{"compound": "monoclinic HfZr₂Si₃O₁₂", "space_group": "P2", "method": "DFT (PBE)", "remark": "doubtful: it includes the strain energy of another functional's geometry", "E_mix (ref. HfSiO₄ and ZrSiO₄, both P2) [meV per atom]": -0.794}